formula & symmetry & case & method & result \\
\hline
rhombohedral Fe₆CoAl & R-3m & (11-20)-oriented surface & r2SCAN & E_surf 2.40 J m⁻² \\
triclinic Cs₄Sc₄SbP₇S₂₈ & P1 & - & HSEsol & formation energy -0.96 eV atom⁻¹ \\
DyS & Fm-3m & (100) surface & RPBE & RPBE-calculated nitrogen adsorption energy ΔE_N* 1.21 eV \\
tetragonal Hf₄RuCu & P4/mmm & (103)-oriented surface & r2SCAN & E_surf 1.98 J m⁻² \\
tetragonal Na₂ZnSiSe₄ & I-4 & - & r2SCAN & calculated density 3.69 g/cm³; energy above the lowest-energy combination of other phases 21 meV atom⁻¹; cohesive energy 3.26 eV atom⁻¹ \\
orthorhombic PbSnO₂ & Pmmn & (122)-oriented surface & r2SCAN+rVV10 & E_surf 0.10 J m⁻² \\
La2Si3O9 & P63/m & - & HSE06 & calculated E_gap 6.10 eV \\
orthorhombic LiMn₂N₃ & Cmc2₁ & - & r2SCAN & calculated density 4.05 g/cm³; energy above the lowest-energy combination of other phases 134 meV atom⁻¹; cohesive energy 4.16 eV atom⁻¹; DOS at the Fermi level 0.23 per eV per atom \\
rhombohedral Sr₆P₃N & R-3 & - & HSE06 & calculated E_gap 1.58 eV \\
tetragonal SrIr₂Si₂ & I4/mmm & - & r2SCAN, for its lowest face & specific surface energy 1.14 J m⁻²; Φ 1.57 eV \\
rhombohedral ordered Cd₀.₁₂₅Zn₀.₈₇₅O₂ & R-3 & - & r2SCANh & total magnetic moment per atom 0.00 μB per atom \\
monoclinic La₂CuS₄ & P2₁/c & - & r2SCAN & static permittivity εs in the screened Coulomb potential of a point charge 22.3 \\